Calculated properties

DD-PBE0 on r²SCAN geometries gives an extra Co atom in amorphous Si3N4 (charge 0, mean over cells' lowest sites) (remark: not checked against measurements; a learned potential made the glass; the guest binds to a flaw of the glass in some cells) an E_sol (ref. free Co atom) of -2.52 eV.